triclinic ordered GeSe0.25S0.75 (P-1, no. 2), boron interstitial defect, atomically ordered alloy; r2SCAN+rVV10 (remark: this charge state isn't settled); Bader charge of the B atom in charge state +3: 1.27 e; Bader charge of the B atom in charge state +2: 1.21 e; Bader charge of the B atom in charge state +1: 0.95 e; Bader charge of the B atom in charge state -2: 0.08 e; Bader charge of the B atom in charge state -3: 0.00 e